Au substituting for Si at the Σ19 (331)[1-10] symmetric tilt grain boundary in diamond-cubic Si, q = 0, 1 solute atom per 0.97 nm² / DD-PBE0 (remark: not checked against measurements; its electronic state is unsure) / segregation energy from a substitutional site in bulk Si (negative if bound) (most stable site): -0.69 eV